First-principles data

Crystal & Space group & System & Method & Static frequency of the softest supercell mode at 300 K from SCPH with an r2SCAN-corrected MLIP [1/cm] & Static frequency of the softest cell-doubling mode at 300 K (SCPH, r2SCAN-corrected potential) [1/cm] & Static SCPH frequency of the lowest zone-center optical mode at 300 K using an r2SCAN-corrected MLIP [1/cm] & Anharmonicity measure σ including zero-point motion at 300 K from SCPH with an r2SCAN-corrected potential & SCPH volume V at T = 300 K with an interatomic potential corrected to the r2SCAN level [Å^3/atom] & SCPH phonon free energy at 300 K using a machine-learned potential corrected to r2SCAN [meV per atom] \\
\hline
Ba(BF4)F & Pmn2_1, orthorhombic & temperature: 300 & self-consistent phonons (a learned potential corrected by r2SCAN, on DFT's structure as the potential relaxed it when warm) & 21 & 26 & 21 & 0.29 & 13.90 & 31.1 \\